wurtzite AlN(0001) sandwiched between short-circuited Ru(0001) electrodes, 6 cation planes thick, hcp Ru strained to fit the film, abrupt single-domain model / r2SCAN+rVV10 (remark: not checked against measurements) / lower principal strain of the electrode to fit the film (positive if tensile) -0.5 % / higher principal strain of the electrode to fit the film (positive if tensile) -0.5 %
amorphous indium gallium zinc oxide with an atomic ratio of In:Ga:Zn = 2:1:2, O atom (bonded to 2 In and 2 Zn; 3.14 Å from the defect) at interstitial H (charge +1; as a hydroxyl; nearest metals Ga at 2.4 Å, In at 2.4 Å, In at 2.7 Å, Zn at 2.8 Å and Zn at 3.0 Å) / r²SCAN (remark: such values missed their lab check; a learned potential made the glass) / quadrupole coupling C_Q of ¹⁷O 3.51 MHz / field-gradient asymmetry η 0.61
otherwise clean Si(001)-2×1, strained by +3.0% in its plane, reaction H* + H* → H2(g) (recombinative desorption) at the two atoms of one dimer (Si-H and Si-H), 2.51 nm² cell / transition-state theory on r2SCAN+rVV10 (remark: this method missed its lab check on barriers) / log10 of the rate constant of crossing the barrier in s⁻¹ (400 °C) -4.6 / log10 of the rate constant of crossing the barrier in s⁻¹ (600 °C) -0.5 / log10 of the rate constant of crossing the barrier in s⁻¹ (800 °C) 2.2 / log10 of the rate constant of crossing the barrier in s⁻¹ (1000 °C) 4.0
TS1 for Al–O cleavage by HCl in the Al2O3 cluster model Al(OH)F(H2O)-OAl(OH)2(H2O) in aqueous solution, 3 further explicit waters, etchant at 1 mol/L, its parts already together, a path on which the metal first binds the new group; at this point: Al-Cl forms / B3LYP-D4/C-PCM / Al-O distance (bond to the leaving group) 1.831 Å / magnitude of the imaginary frequency 45 cm-1 / Al-Cl distance (forming bond) 3.370 Å / angle between the forming bond and the bond to the leaving group 61 degrees
O vacancy at the 180° domain boundary on the (100) plane in polar Pca2₁ Hf0.5Zr0.5O2, tetragonal pattern maintained, in-register polar layers, cation planes alternating along the c axis, defect charge +2, position (0.25, 0.25, 0.25) in nonpolar parent coordinates, O site with CN = 4, DW area per defect 51 Å² / PBEsol on r2SCAN+rVV10 geometries (remark: not checked against measurements; the periodic cell distorts the wall's potential step; uncorrected for its images' field, which can attract the wall) / size of its energy difference between the two domains 0.051 eV
baddeleyite-type HfO2, F–N defect pair (FO–NO), charge -1, spin 1/2, on the O site with 4 Hf at a mean 2.20 Å and the O site with 3 Hf at a mean 2.08 Å, about C1 symmetry, nucleus: Hf with 7 O at 2.05 to 2.26 Å, 5.65 Å from the atom with the most spin / DD-PBE0 on HSE06 geometries (remark: hardly checked against measurements for such a metal; the orbital term is left out, and may be large; the isotropic part lacks core polarization) / isotropic ¹⁷⁷Hf hyperfine coupling a 18.5 MHz / axial ¹⁷⁷Hf hyperfine coupling b (A∥ = a + 2b) -0.47 MHz
InGaZnO4 (amorphous, low density, 5.53 g/cm³), Ga atom (with a share of the trapped electrons; neighbours O at 1.80 and 1.89 Å; nearest metal Ga at 2.46 Å; 3.21 Å from the defect) at interstitial H (charge -1; as a hydroxyl; nearest metals Zn at 2.4 Å, Ga at 2.5 Å, In at 2.5 Å, In at 2.8 Å and Ga at 3.2 Å) / HSE06 ΔSCF on r2SCAN geometries (remark: not checked against measurements; a learned potential made the glass; metals trap two of the electrons, and in HSE06 such forms are almost never as stable as charge +1; includes a lasting rearrangement of the glass; without the cell's charged background, about 0.2 eV higher per unit of positive charge) / core-level Ga 2p binding-energy shift (relative to its element's mean in the defect-free film) 0.05 eV
gas-phase reaction P(nPr)3 → PH(nPr)2 + propene / transition-state theory on r2SCAN-D4//PBE0-D3(BJ) (remark: not checked against measurements) / log10 of the high-pressure rate constant in s⁻¹ (200 °C) -16.3 / log10 of the high-pressure rate constant in s⁻¹ (300 °C) -11.0 / log10 of the high-pressure rate constant in s⁻¹ (400 °C) -7.3
single Na atom on freestanding pristine monolayer MoS2 in the 1H phase / r2SCAN+rVV10 (remark: this method missed its lab check) / binding energy (at its deepest site, against the free atom, positive if bound) 1.50 eV / energy relative to the free atom (at the transition state for passing through) 6.63 eV / energy relative to bulk Na (at its deepest site) -0.36 eV / energy relative to bulk Na (at the transition state for passing through) 7.76 eV
zinc-blende GaAs (space group #216), Bi incorporated on the Ga sublattice (BiGa), charge state q = 0 / HSE06 (remark: from a small supercell, whose images affect the defect strongly) / distance from Bi to As (the 4 nearest As) 2.77 Å / stretching force constant between Bi and As (the 4 nearest As) 5.8 eV/Å²
AlMe2(OiPr) adsorbed on Si0.5Ge0.5(100)-(2×1), with one H on each dimer atom, coverage 0.82 per nm², reacted: its O on 1 Si, its Al on 1 Ge, inserted into a surface bond, and in the surface 1 Ge-Si bond opened / HSE06-D3//r2SCAN+rVV10 (remark: not checked against measurements; one random arrangement of the alloy; counts from the monomer, though the vapour can be largely dimers; other products may be lower) / reactive adsorption energy from the gas (negative if exothermic) -1.32 eV
IrAl (space group #221), suspended 0.49 nm diameter [110]-oriented nanowire, 6 atoms per unit cell, composition Al3Ir3, T = 300 K, transport along the wire axis / RPBE on rescaled r2SCAN geometries (remark: not checked against measurements; functionals differ widely on its moments; its moments gain little, and may vanish with more k-points) / ballistic conductance (Fermi level shifted by -0.2 eV) 1.77 G₀ / ballistic conductance (Fermi level shifted by -0.1 eV) 2.15 G₀ / ballistic conductance (Fermi level shifted by +0.1 eV) 2.88 G₀ / ballistic conductance (Fermi level shifted by +0.2 eV) 2.98 G₀
YNiAl (space group #189), r²SCAN geometry / r2SCAN + SOC + Boltzmann transport with a constant mean free path (remark: the same calculation in r2SCAN missed its lab check; a component's sign depends on the scattering that is assumed; so anisotropic that a polycrystal's value can lie far from the mean) / ordinary weak-field Hall coefficient at 295 K (negative if electron-like) (field along a) 0.781 ×10⁻¹⁰ m³/C / ordinary weak-field Hall coefficient at 295 K (negative if electron-like) (field along c) -0.157 ×10⁻¹⁰ m³/C / ordinary weak-field Hall coefficient at 295 K (negative if electron-like) (averaged over directions) 0.468 ×10⁻¹⁰ m³/C
NiSi2 (space group #225), suspended 1.66 nm diameter [110]-oriented nanowire, 63 atoms/cell, cell formula Ni21Si42 / PBEsol on rescaled r2SCAN geometries / density of states at the Fermi level 0.379 states/(eV atom)
gaseous InCp, name: (cyclopentadienyl)indium / ωB97X-D3(BJ) / In-C distance (center to ligand) 2.595 Å
NiCp adsorbed on Al/Ni-terminated NiAl(110) precovered with 1.8 Ni(Cp) per nm², 1.64 nm² cell / optB88-vdW//rev-vdW-DF2 (remark: the same calculation in rev-vdW-DF2 missed its lab check on clean surfaces; the clean surface's cell may differ in width) / change in adsorption energy from the clean surface (positive if weaker) 0.05 eV
Si3N4 (amorphous, surface NH2: 4.3 nm⁻², surface NH: 4.3 nm⁻²), etch step (*N)2SiF2 + H2O(g) → (*N)SiF2(OH) + *NH (H2O breaking the Si-N back bond; once the site has reacted with 1 HF; the site also has a dative bond to *NH), at the Si that starts bonded to F at 1.64, F at 1.68, N at 1.86, N at 1.96 and N at 1.97 Å, whose 1.96 Å bond breaks, 1.16 nm² cell / HSE06-D3(BJ)//r2SCAN+rVV10 (remark: not checked against measurements; one patch of a glass that a learned potential made; one site of one small amorphous model; the surface is metastable, as it has a lower form) / adsorption energy before reaction (negative if bound) -0.68 eV
isolated slab of 4 cation layers cleaved from bulk rutile GeO2 (P42/mnm) along the (110) plane, unpassivated / r2SCAN+rVV10 (remark: not checked against measurements) / effective coordination number in cation layer 1 (counted from the surface, mean of both faces) 5.3 / effective coordination number in cation layer 2 (counted from the surface, mean of both faces) 5.9
surface reaction C2H5* + O* ⟶ C2H4* + OH* on the Rh(111) slab / rev-vdW-DF2 (remark: this method missed its lab check) / activation barrier from the separately adsorbed reactants 1.05 eV
H-covered 4H-SiC(000-1), reaction SiH2(g) + H* → SiH3* (insertion in a surface bond) at a surface C atom, periodic surface cell, 0.98 nm² / HSE06-D3(BJ)//r2SCAN+rVV10 (remark: not checked against measurements) / activation barrier (from the adsorbed state) 0.53 eV / reverse barrier 3.02 eV
3R-MoS2 (space group #160), interstitial Ta atom (Ta_i), growth conditions chosen to minimise the dopant's formation energy, Ta chemical potential -0.97 eV referenced to the element / r2SCAN+rVV10 with HSE06 band edges (remark: a lower state may be missing; an unsure finite-size correction; not checked against measurements) / formation energy with Fermi level at valence band top (charge +4) 2.73 eV / formation energy with Fermi level at valence band top (charge +3) 1.89 eV
gaseous tetrakis(ethylmethylamido)zirconium (Zr(NEtMe)4), C atom (bonded to 3 H and N; one of 4 alike), free molecule / r2SCAN ΔSCF on r2SCAN+rVV10 geometries (remark: its lab check passed, but lacked some of these elements) / core-level C 1s binding energy (from the vacuum level, calibrated to one measured line) 290.72 eV / core-level C 1s binding-energy shift (relative to C bonded to 4 H in gaseous CH4) -0.12 eV / initial-state part of the C 1s shift (relative to C bonded to 4 H in gaseous CH4) 0.96 eV / final-state (screening) part of the C 1s shift (relative to C bonded to 4 H in gaseous CH4) -1.08 eV
Ni dissolved interstitially in low-k organosilicate glass (SiCOH) with two CH3 groups for every three Si, defect charge +1, ensemble average over cells / PBEsol on r2SCAN geometries (remark: not checked against measurements; the glass is a bond-switching model) / barrier to migrate 10 Å from its lowest site 1.02 eV
δ-phase ZnCl2(100), reaction Zn(PMe3)2* + 2 Cl* → Zn vacancy + ZnCl2(PMe3)2(g) at a top Zn atom (originally bonded to 4 Cl), 1.82 nm^2 surface supercell / HSE06-D3(BJ)//r2SCAN+rVV10 (remark: not checked against measurements; a state may be metastable) / desorption energy of the etch product 2.39 eV
(Ga, Nb) co-doped CaTiO3 perovskite (1 Ga and 1 Nb on Ti sites per 8 f.u.), stress-free P1 cell, most stable ordering found, pseudocubic frame with a ≤ b ≤ c / PBEsol (remark: the same calculation in PBEsol on the r2SCAN+rVV10 structure missed its lab check) / optical permittivity along a 5.83 / optical permittivity along b 5.87 / optical permittivity along c 5.81
Ru(CH2C(CH)CH2) adsorbed on Ru(0001) precovered with 11.8 O per nm², cell cross-section 1.02 nm^2 / rev-vdW-DF2 / net Bader charge on the adsorbate 0.44 e / work function change on adsorption -1.29 eV / highest harmonic wavenumber of the adsorbate 3146 cm-1
electron-attachment-induced fragmentation of vapor-phase WHF4 into WF4⁻ and neutral H / B2GP-PLYP-D3(BJ)//ωB97X-D3(BJ) (remark: not checked against measurements) / thermochemical threshold energy at 0 K 0.26 eV
aqueous conversion of [Ag(C6H5N3)(H2O)3]⁺ (roughly tetrahedral, singlet, ligand bound by 1 ring N, protonated at ring N) to [Ag(C6H5N3)(H2O)]⁺ (linear, singlet, ligand bound by 1 ring N, protonated at ring N), balanced by liquid water; ligand, in any protonation state: benzotriazole / ωB97M-V/SMD//B3LYP-D4 with no outer waters (remark: not checked against measurements; a structure keeps a stray imaginary mode) / standard Gibbs energy change at 25 °C -27.5 kJ/mol
gaseous YCp2(NHMe) / PBE0-D3(BJ) / dipole moment 0.49 D / HOMO energy -5.86 eV / calculated HOMO-LUMO gap 4.74 eV / zero-point energy 579.0 kJ/mol / standard entropy at 298 K 486 J/(mol K) / harmonic wavenumber of the strongest infrared band 790 cm-1
Nb (space group Im-3m), free-standing 0.75 nm diameter [111] nanowire, 7 atoms per repeat, 300 K, current along the wire / PBEsol on rescaled r2SCAN geometries (remark: not checked against measurements) / ballistic conductance 9.01 G₀ / ballistic conductance per cross-sectional area 1.60 ×10¹⁵ S/m² / ratio to the bulk's ballistic conductance per area 0.835 / ratio to the bulk's conductivity (at the same constant relaxation time) 0.741 / share of the ballistic conductance in the majority spin channel 50 %
gaseous Mg(NMe2)⁻, singlet, anion of: (dimethylamido)magnesium / ωB97X-D3(BJ) / Hirshfeld charge on the Mg atom -0.39 e / Hirshfeld charge on the dimethylamido ligand -0.61 e
short-circuited Mo(111)/Pca2_1-Hf0.5Zr0.5O2(001)/Mo(111) heterostructure, 8 cation planes thick, ordered alloy, bcc Mo strained to fit the film, abrupt single-domain model, polarization counted from cubic fluorite, at the interface that the polarization points away from / r2SCAN+rVV10 (remark: not checked against measurements; the electrode is strained by up to 6.3%; an electrode reconstructed) / distance from the film's outermost cations to the electrode's first plane 2.92 Å / buckling of the electrode's first plane 0.11 Å / Bader charge of the nearer half of the electrode 2.97 e/nm² / mean Bader charge of the film's outermost O -1.26 e / greatest height of the film's O beyond its outermost cations 1.74 Å